Computed values

Within DFT (PBE), Hg2STe [R-3m] is found to have an average DOS within approximately ±0.2 eV of the Fermi level of 0.522 states/eV per atom and an average Fermi velocity of 5.897 10⁵ m/s.
Within DFT (PBE), Au2PtSnO4 [P-3m1, trigonal] is found to have an average DOS within approximately ±0.2 eV of the Fermi level of 0.330 states/eV per atom.